Simulation summary

Formula  Symmetry  Case  Theory  Formation energy [eV]
cobaltkieserite (CoSO4·H2O)  -  neutral oxygen vacancy (V_O), O-rich chemical potentials  r2SCAN+U  3.21
Ba3Ag4Cd4  Immm  neutral Ba vacancy, Ba-rich  DFT (r2SCAN)  2.54
Cr3GaN  P-4m2  neutral N vacancy, N-rich  DFT (r2SCAN)  2.36
hexagonal LiN2  P63/mmc, hexagonal  neutral nitrogen vacancy (V_N), N-rich chemical potentials  DFT (r2SCAN)  3.12